HSE06 run on LaAlSc2O6 in P-3m1, #164 finished: computed band gap = 4.54 eV
vdW-DF-C09 run on Tl2MoO6 in P-31m, #162 finished: average volume per atom = 13.0 Å³/atom
r2SCAN+D3(BJ) run on SbI3 in P63, #173, -3.6% uniaxial strain along [11-20] finished: computed minimum vertical band gap = 2.042 eV; vs observed: unstrained SbI3 (R-3): band gap = 2.2 eV
RPBE run on Pt5AgCu3Al3 in P2/m, #10, -3% biaxial strain in the (100) plane, other dimensions held finished: electronic DOS in a window of about ±0.4 eV centered on the Fermi energy = 0.205 states/eV per atom
AM05+U run on Sr2NbTiO6 in P4/mmm, #123, -1.5% biaxial strain in the (001) plane, other dimensions held finished: computed band gap = 0.00 eV
PET-MAD-S 1.6 (machine-learned potential) run on CdZn2SeTe2 in P3m1, #156 finished: average volume per atom = 28.6 Å³/atom
LDA run on MnBiO4 in Cmcm, #63 finished: formation enthalpy = -1.64 eV atom⁻¹
HSE06@PBE run on cubic perovskite BaZrO3, -2.4% uniaxial strain along [111] finished: computed minimum vertical band gap = 5.067 eV; vs observed: unstrained BaZrO3 (cubic perovskite, Pm-3m): smallest direct gap = 5.3 eV (Gamma-Gamma)